{"compound": "Sn3S3Se2Te", "space_group": "P1", "system": "Bi substituting for Te, 1 in 4", "method": "SG4", "remark": "doubtful: it includes the strain energy of another functional's geometry", "energy of substitution [eV]": 0.4}
{"compound": "BiPbO2Cl", "space_group": "#11", "system": "substitutional Ge on the Bi site (GeBi), 1 of 8 replaced", "method": "HSE06", "energy of substitution [eV]": 0.7}
{"compound": "PtSSe", "system": "substitutional Br on the Se site (BrSe) in a sheet, 1 of 12 replaced", "method": "r2SCAN+SOC", "remark": "doubtful: it includes the strain energy of another functional's geometry", "energy of substitution [eV]": 1.0}
{"compound": "In3Ti5", "space_group": "#193", "system": "substitutional Cd on the In site (CdIn), 1 of 12 replaced", "method": "PBEsol", "energy of substitution [eV]": 0.8}
{"compound": "SiO2", "space_group": "#1", "system": "substitutional Cd on the Si site (CdSi) (site 2 of 4), 1 of 8 replaced", "method": "r2SCAN", "remark": "doubtful", "energy of substitution [eV]": 10.5}
{"compound": "Sn2Se3Te", "space_group": "#6", "system": "substitutional Sb on the Sn site (SbSn) (next to 5 Se and 1 Te), 1 of 8 replaced", "method": "rVV10", "remark": "doubtful: it relaxed to a cell whose proportions differ from the given one's by over 8%", "energy of substitution [eV]": 0.4}
{"compound": "MnGe2", "space_group": "#140", "system": "substitutional Co on the Mn site (CoMn), 1 of 8 replaced", "method": "MACE-MPA-0 (machine-learned potential)", "energy of substitution [eV]": -0.2}
{"compound": "Mg3La3AuIn2", "space_group": "P31m", "system": "Al substituting for In, 1 in 12", "method": "PET-OMat-S (machine-learned potential)", "energy of substitution [eV]": 0.4}